DFT results

When SiO<sub>2</sub> with the CAN topology and 2 –CF<sub>2</sub>– linkages is calculated with r2SCAN-D4, the H<sub>2</sub>O binding energy is 30.9 kJ/mol and the density ρ is 1.96 g/cm3.